Calculated properties

crystal  system  theory  remark  result
pristine Mo(110)  C atom (bonded to 2 H, C and Zn, and to Mo of the surface) of intact adsorbed ZnEt2, 0.89 nm⁻² coverage  RPBE ΔSCF on r²SCAN+rVV10 geometries  not checked against measurements; at best metastable, as a reacted form is lower  core-level C 1s binding-energy shift (relative to C bonded to 2 H, C and Zn in gaseous ZnEt2, after adding the adsorbate-free surface's work function) -1.15 eV
aqueous conversion of [Si(C7H5O3)(OH)3] (tetrahedral, singlet, ligand bound by 1 carboxyl O, protonated at phenolic O) to [Si(C7H4O3)(OH)2] (tetrahedral, singlet, ligand bound by 1 carboxyl O and 1 phenolic O)  balanced by liquid water; ligand, in any protonation state: salicylate  PBE0-D3(BJ)/SMD//B3LYP-D4 with no outer waters  not checked against measurements  standard Gibbs free energy change at 25 °C 11.0 kJ mol⁻¹
Al(CH3)2* → Al(CH3)* + CH3* on Cu(111)  -  rev-vdW-DF2  -  Al-C bond length in the transition state (breaking bond) 2.88 Å; modulus of the imaginary harmonic frequency of the transition structure on a rigid slab 107 1/cm; q_Bader(ads) at the TS 0.72 e; ZPE(TS) − ZPE(reactant state) 0.00 eV
zinc–lutetium neutral-atom pair in isolation  lowest-energy state found, separate α and β spatial orbitals  scalar-relativistic r²SCAN  -  N_α − N_β at R = 2.8 Å 1
adsorbed Rh(CH2CHCH) on Rh(211)  -  RPBE//rev-vdW-DF2  the same calculation in rev-vdW-DF2 missed its lab check  E_form (ref. Rh(s), CH4(g), H2(g)) 3.37 eV
amorphous TiO2 with 4.1×10¹⁴ OH/cm²  reaction [C5H7O2]* + Ru(tmm)(CO)3 → [C5H7O2]Ru(tmm)(CO)2* + CO (Ru(tmm)(CO)3 = tricarbonyl(trimethylenemethane)ruthenium) at a full inhibitor layer of acetylacetone (enol) (bound by Hacac + OH* → C5H7O2* + H2O; 2.0 per nm²), 10 Pa gas pressure, 1.46 nm² cell  transition-state theory on HSE06-D3(BJ)//r²SCAN+rVV10  not checked against measurements; one patch of a glass that a learned potential made; with estimated vibrations  log₁₀ of the net reaction rate per surface site (s⁻¹) at 150 °C, side reactions ignored -12.5; log₁₀ of the net reaction rate per surface site (s⁻¹) at 250 °C, side reactions ignored -10.3; log₁₀ of the net reaction rate per surface site (s⁻¹) at 350 °C, side reactions ignored -8.8
WSi2 (C11b), (334)[1-10] symmetric tilt grain boundary  -  RPBE  not checked against measurements  ideal work of separation 2.70 J m⁻²
AlMe2Cl adsorbed on GaN(0001), with NH2 on three in four of the top Ga atoms and NH3 on the rest  undissociated, 0.95 molecules/nm²  rev-vdW-DF2//r²SCAN+rVV10  not checked against measurements; the slab has an unscreened polarization field; counts from the monomer, though the vapour can be largely dimers  adsorption energy (negative if bound) -1.15 eV